Simulation summary

We ran PBEsol+DMFT on MgTiAu2 in No. 194 (lattice fixed to that of MgScAu2) and found that its largest lasting moment of a d shell in the paramagnet is 0.567 μB, its largest instantaneous moment of a d shell is 1.820 μB and its mass enhancement of the quasiparticles is 1.483.
We ran PBEsol+DMFT on Ti4S5O in No. 5 and found that its largest lasting moment of a d shell in the paramagnet is 0.210 μB, its largest instantaneous moment of a d shell is 1.496 μB and its mass enhancement of the quasiparticles is 1.318.
When Sr3NbSn2O9 in No. 164 is calculated with PBEsol+DMFT, the largest lasting moment of a d shell in the paramagnet is 0.864 μB and the largest instantaneous moment of a d shell is 1.480 μB.
When FeCoNi2 in No. 123 is calculated with PBEsol+DMFT, the largest lasting moment of a d shell in the paramagnet is 2.314 μB and the largest instantaneous moment of a d shell is 2.620 μB.
When RhAsSe in P213 (at 10 GPa) is calculated with PBEsol+DMFT, the largest lasting moment of a d shell in the paramagnet is 0.008 μB and the largest instantaneous moment of a d shell is 1.165 μB.
We ran PBEsol+DMFT on ordered Ta0.5Nb0.5CoSi in No. 115 and found that its largest lasting moment of a d shell in the paramagnet is 0.050 μB and its largest instantaneous moment of a d shell is 1.714 μB.
We ran PBEsol+DMFT on TiMnCoGe in No. 216 and found that its largest lasting moment of a d shell in the paramagnet is 0.099 μB and its largest instantaneous moment of a d shell is 1.783 μB.
We ran PBEsol+DMFT on ordered MoSi0.5Ge0.5 in No. 65 and found that its largest lasting moment of a d shell in the paramagnet is 0.168 μB, its largest instantaneous moment of a d shell is 1.747 μB and its mass enhancement of the quasiparticles is 1.145.
We ran PBEsol+DMFT on Ag2TiCl6 in No. 148 (lattice fixed to that of Ag2ZrCl6) and found that its largest lasting moment of a d shell in the paramagnet is 0.021 μB and its largest instantaneous moment of a d shell is 1.283 μB.
When KCoO2 in No. 129 is calculated with PBEsol+DMFT (remark: not the ground state), the largest lasting moment of a d shell in the paramagnet is 3.652 μB and the largest instantaneous moment of a d shell is 3.691 μB.
We ran PBEsol+DMFT on Ti4CO in No. 10 and found that its largest lasting moment of a d shell in the paramagnet is 0.144 μB, its largest instantaneous moment of a d shell is 1.575 μB and its mass enhancement of the quasiparticles is 1.184.
We ran PBEsol+DMFT on LaRuC2 in Amm2 and found that its largest lasting moment of a d shell in the paramagnet is 0.078 μB, its largest instantaneous moment of a d shell is 1.537 μB and its mass enhancement of the quasiparticles is 1.101.
We ran PBEsol+DMFT on Rh in No. 194 (-2% (0001) biaxial strain) and found that its largest lasting moment of a d shell in the paramagnet is 0.137 μB, its largest instantaneous moment of a d shell is 1.324 μB and its mass enhancement of the quasiparticles is 1.221.
When CrAlS3 in No. 36 is calculated with PBEsol+DMFT, the largest lasting moment of a d shell in the paramagnet is 3.130 μB and the largest instantaneous moment of a d shell is 3.332 μB.
We ran PBEsol+DMFT on CuTiP2 in No. 129 (lattice fixed to that of CuZrP2) and found that its largest lasting moment of a d shell in the paramagnet is 0.127 μB, its largest instantaneous moment of a d shell is 1.603 μB and its mass enhancement of the quasiparticles is 1.140.
When L10 NiFe in P4/mmm (+3% uniaxial strain along [100], other dimensions held) is calculated with PBEsol+DMFT, the largest lasting moment of a d shell in the paramagnet is 2.337 μB and the largest instantaneous moment of a d shell is 2.642 μB.
We ran PBEsol+DMFT on Mo3AsP2 in No. 155 and found that its largest lasting moment of a d shell in the paramagnet is 0.086 μB, its largest instantaneous moment of a d shell is 1.729 μB and its mass enhancement of the quasiparticles is 1.101.
We ran PBEsol+DMFT on PdPtAgAl in No. 139 and found that its largest lasting moment of a d shell in the paramagnet is 0.000 μB, its largest instantaneous moment of a d shell is 0.672 μB and its mass enhancement of the quasiparticles is 1.007.
When LaNiBi in No. 216 is calculated with PBEsol+DMFT, the largest lasting moment of a d shell in the paramagnet is 0.012 μB and the largest instantaneous moment of a d shell is 0.955 μB.
We ran PBEsol+DMFT on CoAsS in No. 31 and found that its largest lasting moment of a d shell in the paramagnet is 0.060 μB and its largest instantaneous moment of a d shell is 1.322 μB.
We ran PBEsol+DMFT on HfMo5Ge2 in No. 115 and found that its largest lasting moment of a d shell in the paramagnet is 0.114 μB, its largest instantaneous moment of a d shell is 1.755 μB and its mass enhancement of the quasiparticles is 1.100.
When CoAuIn3 in No. 156 (under an applied pressure of 9 GPa) is calculated with PBEsol+DMFT, the largest lasting moment of a d shell in the paramagnet is 0.135 μB, the largest instantaneous moment of a d shell is 1.359 μB and the mass enhancement of the quasiparticles is 1.285.
When Zr2Mo2CN3 in No. 65 is calculated with PBEsol+DMFT, the largest lasting moment of a d shell in the paramagnet is 0.240 μB, the largest instantaneous moment of a d shell is 1.724 μB and the mass enhancement of the quasiparticles is 1.196.
We ran PBEsol+DMFT on Ba2CoGa in R3m (+1% uniaxial strain along [11-20], other dimensions held) and found that its largest lasting moment of a d shell in the paramagnet is 0.372 μB, its largest instantaneous moment of a d shell is 1.451 μB and its mass enhancement of the quasiparticles is 1.274.